According to r2SCAN with semicore states, an O atom (bonded to 1 In, 1 Ga and 1 Zn at 1.81 to 2.20 Å) in low-density a-InGaZnO₄ model with ρ = 5.24 g·cm⁻³ (undefected host, quenched structure no. 1) (remark: such values missed their lab check; a learned potential made the glass) has a C_Q(¹⁷O) of 3.36 MHz.